DFT results

HF-covered Si(110):H (one H atop each top-layer Si atom, 4.8 adsorbed HF per nm²), removal of one surface atom as SiF3(g), A = 1.25 nm² per surface cell; HSE06//r2SCAN+rVV10 (remark: not checked against measurements; a rebuilt layer, which a real surface needn't reach; an upper bound); ΔE$_{removal}$ at the most favorable site found, with any ligands drawn from the surface: 2.76 eV